RuCoPtSi6 (Imm2) by DFT (PBE) => lattice constant a 3.877 Å, lattice constant b 5.926 Å, lattice constant c 11.52 Å, density 6.572 g/cm³, mean distance to the nearest neighbour 2.360 Å, shortest distance from Ru to its first shell of neighbours 2.443 Å
In3AlAs2P2 (Amm2) by DFT (PBE) => lattice constant a 4.217 Å, lattice constant b 8.403 Å, lattice constant c 11.91 Å, density 4.591 g/cm³, mean distance to the nearest neighbour 2.525 Å